r2SCAN run on orthorhombic SrCo₂SbN (space group Cmcm) finished: minimum Co–N interatomic distance = 1.73 Å, minimum Co–Sb interatomic distance = 2.63 Å, minimum Sr–N interatomic distance = 2.77 Å
r2SCAN run on tetragonal ordered ZnGa₀.₅Al₄.₅ (space group P4/mmm) finished: interband contribution to ε2 at 0.5 eV = 149, interband contribution to ε2 at 0.75 eV = 92, interband contribution to ε2 at 1 eV = 32, interband contribution to ε2 at 1.25 eV = 17, interband contribution to ε2 at 1.5 eV = 16, interband contribution to ε2 at 2 eV = 37
r2SCAN run on monoclinic AgWO₄ (space group P2/c) finished: average QTAIM atomic volume of Ag = 14.8 Å³, average QTAIM atomic volume of W = 9.0 Å³, average QTAIM atomic volume of O = 12.9 Å³
r2SCAN run on Mg2Rh3In (space group Cmmm) finished: real part of the relative permittivity at 633 nm = -4.0, imaginary permittivity ε″ at 633 nm = 16
r²SCAN+rVV10 shifted to the HSE06 gap run on rhombohedral Ag₂NpI₆ (space group R3) finished: RI at 589 nm (polarization ⊥ c) = 2.26, refractive index nc at 589 nm = 2.41
r2SCAN run on hexagonal SrCaSn (space group P6₃/mmc) finished: density of states at the Fermi level with spin-orbit coupling = 0.08 per eV per atom
r2SCAN run on tetragonal La₃NiIn₁₁ (space group P4/mmm) finished: interband contribution to ε2 at 3 eV = 9.3, interband contribution to ε2 at 5 eV = 7.9
r2SCAN run on triclinic KLi₄NbO₅ (space group P1̄) finished: band gap pressure coefficient = 28.0 meV/GPa, calculated bandgap volume deformation potential αV = -2.01 eV, calculated logarithmic volume derivative of the minimum direct bandgap = -1.49 eV, bulk modulus −V(∂P/∂V) = 72.0 GPa
r²SCAN+rVV10 run on Y2BiAs (space group P63/mmc) finished: 4d orbital population per Y atom (occupied states) = 1.9, 6s orbital population per Bi atom (occupied states) = 1.6, bismuth 6s band centre (filled states only, Fermi level at zero) = -10.55 eV, 6p orbital population per Bi atom (occupied states) = 3.8, bismuth 6p band centre (filled states only, Fermi level at zero) = -2.00 eV, 4s orbital population per As atom (occupied states) = 1.5
r2SCAN run on tetragonal ordered Ba₀.₅Sr₀.₅F₂ (space group P4/mmm) finished: calculated band gap = 7.14 eV
r²SCAN with spin–orbit coupling run on cubic ordered Zr₀.₅Ti₀.₅Co₂ (space group F4̄3m) finished: μ₀M_spin = 0.60 T
r²SCAN+rVV10 run on monoclinic K₃GeTe₃ (space group C2/c) finished: average QTAIM atomic volume of K = 23.6 Å³, average QTAIM atomic volume of Ge = 20.2 Å³, average QTAIM atomic volume of Te = 55.0 Å³
r²SCAN+U run on tetragonal Na₂CaPuF₈ (space group I4̄m2) finished: magnetic polarization J = 0.29 T
r2SCAN run on Y2Ga2Si (space group C2/m) finished: bulk modulus K = 82 GPa
r2SCAN run on SrMgPdGa2 (space group Imm2) finished: average QTAIM atomic volume of Sr = 19.5 Å³, average QTAIM atomic volume of Mg = 7.3 Å³, average QTAIM atomic volume of Pd = 29.8 Å³, average QTAIM atomic volume of Ga = 25.4 Å³
r2SCAN run on orthorhombic Cs₂AlF₅ (space group Pmn2₁) finished: conduction-band effective mass = 0.54 m_0